PET-MAD-S 1.6 (machine-learned potential) gives Cd6BeS7 (space group R3m) a bulk modulus of 62 GPa.

HISS gives Ti6InSn (space group P-6m2) a lowest optical phonon at the zone centre (negative if imaginary) of 52.57 cm⁻¹.

DFT-LDA predicts that Mg5Ag (space group R32) has a volume of 19 Å³ per atom.

SCAN gives Ta5VCN2 (space group P3m1) (remark: doubtful) a density of states within about 0.2 eV of the Fermi level of 0.410 states/eV per atom.

r²SCAN predicts that Ru2RhAl3 (space group Cmmm) has a lowest optical phonon at the zone centre (negative if imaginary) of 133.0 cm⁻¹.

DFT-LDA predicts that Zn4S2SeTe (space group R3m) has a volume of 22 Å³ per atom.

In the lab, unstrained LaGaO3 (orthorhombic perovskite, Pnma) shows a band gap of 4.4 eV. SCAN gives rhombohedral LaGaO3 (-3% [0001] uniaxial strain) a computed smallest direct gap of 4.399 eV.

HSE predicts that ZrRu3C (space group Pm-3m) has a computed band gap of 0.0 eV.